Crystal; Space group; Case; Functional; Remark; Result
trigonal Ca₂MgO₃(112̄0) slab; P3̄m1, no. 164; 6.5 Å slab; PBEsol; -; E_vac − E_VBM 3.98 eV
trigonal In₂GaPAs₂; P3m1, no. 156; neutral gallium vacancy (V_{Ga}) (next to 3 As and 1 P), periodic cell with 48 atoms; r²SCAN; doubtful: the moment doesn't fit the electron count, so bands are partly filled on this k-mesh; "M_tot per cell 1.666 μ_B; maximum atom-resolved spin moment 0.223 μ_B"